{"formula": "lanthanum manganese nitride LaMnN3", "sg": "P-1", "xc": "r2SCAN shifted to the HSE06 gap", "long-wavelength refractive index": 3.23, "electronic dielectric constant": 10.4, "589 nm refractive index": 3.92, "birefringence in the long-wavelength limit": 1.124, "Δn at 589 nm": 2.302, "optical absorption edge at 1 μm⁻¹ (direct transitions only) [eV]": 1.60}
{"formula": "scandium zirconium phosphide ScZr5P6", "sg": "C2/m", "xc": "DFT (r2SCAN)", "imaginary part of the dielectric constant due to interband transitions at 3 eV": 11, "imaginary part of the dielectric constant due to interband transitions at 5 eV": 9.4}